{"compound": "fluorinated monoclinic HfO2(-111) with a surface F density of 18.3 × 10¹⁴ cm⁻²", "system": "surface Hf atom (bonded to 3 O and 4 F, and to O of the adsorbate; 2.1 Å below the adsorbate-free surface's top heavy atom) beside intact adsorbed EtOH, adsorption density 0.76 nm⁻²", "method": "r²SCAN ΔSCF on r²SCAN+rVV10 geometries", "remark": "its lab check passed, but had no case like this; the surface is metastable, as it has a lower form; its calibration, in a metal, may not carry over; a bond of the surface opens; less sure for a transition metal in a compound", "Hf 4f7/2 core-level binding energy (CLBE, from the surface's pre-adsorption vacuum level, aligned to one measured peak) [eV]": 24.80}